{"compound": "(110)-oriented tetragonal intermetallic Sc2ZnAl surface", "space_group": "P4/mmm", "system": "9.3 Å film", "method": "mBEEF", "work function [eV]": 3.87}
{"compound": "orthorhombic intermetallic Sc4AgAl3", "space_group": "Pmmm", "system": "neutral Sc vacancy (VSc) (next to 2 Ag and 6 Al), 32-atom cell", "method": "r²SCAN+SOC", "density of states within about 0.4 eV of the Fermi energy [states/eV per atom]": 0.626}
{"compound": "orthorhombic intermetallic SrGa2Al", "space_group": "Pnma", "method": "PBEsol", "volume per atom [Å^3/atom]": 22.3}
{"compound": "Pb2Ti3O8", "space_group": "C2/m", "system": "(110) surface, 10.6 Å film", "method": "HSE06", "mean nearest-neighbor separation [Å]": 1.928, "slab thickness between the outermost nuclei [Å]": 8.707, "shortest interatomic distance [Å]": 1.725}